Calculated properties

Compound  Space group  Case  Theory  d_min(Ge–Ge) [Å]  Shortest Ge–Mo distance [Å]  d_min(Mo–Mo) [Å]
Mo  Im-3m, No. 229  germanium atoms randomly occupying molybdenum lattice sites, 6.0 per 100 lattice sites  GGA-PBEsol  2.81  2.64  2.63